YScCSe (space group P-6m2)
functional: r²SCAN
permittivity at 633 nm (ε1): 13
permittivity at 633 nm (ε2): 8.6

Na2PuCdSb2 (space group Pmc21)
functional: r²SCAN+rVV10
nearest neighbours (Cd–Sb): 2.86 Å
nearest neighbours (Na–Sb): 3.08 Å
nearest neighbours (Pu–Sb): 3.18 Å

K2Pb2Te2Se (space group C2/m)
functional: r²SCAN + spin-orbit coupling
valence spin splitting: 0.00 meV
valence spin splitting coefficient α: 0.00 eV Å
conduction spin splitting: 0.00 meV
conduction spin splitting coefficient α: 0.00 eV Å

Hf3Ga4 (space group Cmcm)
functional: r²SCAN
reflectance (450 nm): 44 %
reflectance (550 nm): 50 %
reflectance (633 nm): 50 %
reflectance (650 nm): 50 %

BaLaCuS3 (space group Pnma)
functional: r²SCAN + spin-orbit coupling
valence spin splitting: 0.00 meV
valence spin splitting coefficient α: 0.00 eV Å
conduction spin splitting: 0.00 meV
conduction spin splitting coefficient α: 0.00 eV Å

BaAu9Bi2 (space group R-3m)
functional: r²SCAN
mean Bader basin volume (Ba): 24.2 Å³
mean Bader basin volume (Au): 20.8 Å³
mean Bader basin volume (Bi): 25.6 Å³

SnO (tin monoxide) (space group I4/m)
functional: r²SCAN+rVV10
remark: elastically unstable
density: 5.23 g/cm³
expt.: SnO (cubic or tetragonal): density 6.446 g/cm³

SrPdAgGa2 (space group P4/nmm)
functional: r²SCAN
electrons per atom (filled shells, Ga 4p): 2.4
band centre from the Fermi level (filled shells, Ga 4p): -2.55 eV

Mg5RhPt4 (space group P4/mmm)
functional: r²SCAN
reflectance (450 nm): 60 %
reflectance (550 nm): 67 %
reflectance (633 nm): 71 %
reflectance (650 nm): 71 %

CaZnV2O6 (space group P-1)
functional: r²SCAN+U
electrons per atom (filled shells, Zn 3d): 9.9
band centre from the valence band top (filled shells, Zn 3d): -6.51 eV
electrons per atom (filled shells, V 3d): 3.0
band centre from the valence band top (filled shells, V 3d): -4.21 eV
electrons per atom (filled shells, O 2p): 5.0
band centre from the valence band top (filled shells, O 2p): -4.50 eV

Hf6FeTe2 (space group P-62m)
functional: r²SCAN + spin-orbit coupling
orbital moments (spins along c, Fe): 0.049 μB
orbital moments (spins along a, Fe): 0.052 μB

LaIrAuSn2 (space group P21/m)
functional: r²SCAN
plasma frequency: 4.50 eV
rms Fermi velocity: 6.00 ×10⁵ m/s
resistivity times mean free path: 15.3 ×10⁻¹⁶ Ω m²
lowest plasma frequency: 3.11 eV
highest plasma frequency: 5.06 eV
resistivity times mean free path along best axis: 12.5 ×10⁻¹⁶ Ω m²